HSE06 on r2SCAN geometries gives an O atom (bonded to 2 Ga and 1 Zn; 3.77 Å from the defect) at an O vacancy holding one H (charge +1; as H on metal; the missing O was bonded to 2 In and 1 Zn; nearest metals In at 2.1 Å, Zn at 2.5 Å, In at 2.6 Å, Zn at 2.9 Å and Zn at 3.7 Å) in low-density a-InGaZnO4 (ρ = 4.75 g/cm³) (remark: such values missed their lab check; a learned potential made the glass) a ¹⁷O QCC (C_Q) of 4.73 MHz.
r2SCAN gives an O atom (bonded to 1 In, 1 Ga and 2 Zn; 3.16 Å from the defect) at interstitial H (charge -1; as a hydroxyl; nearest metals Zn at 2.7 Å, In at 2.8 Å, In at 2.8 Å, In at 2.8 Å and Zn at 2.9 Å) in amorphous In-Ga-Zn oxide (In:Ga:Zn = 5:1:3) (remark: such values missed their lab check; a learned potential made the glass; it may ionize in a larger cell; metals trap two of the electrons, and in HSE06 such forms are almost never as stable as charge +1; includes a lasting rearrangement of the glass) a ¹⁷O QCC (C_Q) of 2.38 MHz and a quadrupolar asymmetry parameter η_Q of 0.48.
HSE06 on r2SCAN geometries predicts that an O atom (bonded to 3 In and 1 Ga; 2.83 Å from the defect) at an O vacancy holding one H (charge -1; as H on metal; the missing O was bonded to 2 In, 1 Ga and 1 Zn; nearest metals Zn at 1.9 Å, In at 2.0 Å, In at 2.5 Å, Ga at 2.6 Å and Zn at 3.2 Å) in amorphous oxide with a metal composition of In:Ga:Zn = 2:1:2 (remark: such values missed their lab check; a learned potential made the glass; metals trap two of the electrons, and in HSE06 such forms are almost never as stable as charge +1) has a ¹⁷O QCC (C_Q) of -1.46 MHz.
LAK on r2SCAN geometries gives an O atom (bonded to 1 In, 1 Ga and 2 Zn; 2.99 Å from the defect) at an O vacancy holding two H (charge 0; as two H on metals; the missing O was bonded to 2 In and 2 Zn; nearest metals Zn at 2.0 Å, In at 2.1 Å, In at 2.2 Å, Zn at 2.5 Å and Zn at 3.4 Å) in amorphous oxide with a metal composition of In:Ga:Zn = 2:1:1 (remark: such values missed their lab check; a learned potential made the glass) a ¹⁷O QCC (C_Q) of -1.15 MHz.